Calculations on HfZr2N3 in Immm with PBEsol yield a formation energy of -1.98 eV per atom. Calculations on hexagonal ZrN in P63/mmc with PBE (remark: doubtful: it includes the strain energy of another functional's geometry) yield a formation energy of -1.40 eV per atom. As measured, ZrN (Fm-3m) has a formation enthalpy of -87 kcal/mol, or -1.89 eV/atom (298 K).